DFT results

r2SCAN gives CeFe4Pd11 (C2/m) a V/N of 15 Å3/atom.